BSeS [P1̄, triclinic]; rVV10; theoretical smallest valence-to-conduction band gap at the same k-point 1.641 eV
TaHf2Se6 [C2/m]; rVV10; formation energy from the elements -1.1 eV per atom
TiWAl6 [C2/m]; PBEsol; formation energy from the elements -0.3 eV per atom
Cr₃Co [Pm3̄n, cubic]; r2SCAN+SOC; magnetic moment per atom 0.6 μB per atom